crystal & method & remark & interface separation energy [J/m²] \\
\hline
tetragonal FePt (001)/delafossite CuCrO₂ (11̄02) interface & r2SCAN+rVV10 & this method failed a lab check: work of separation & 2.16 \\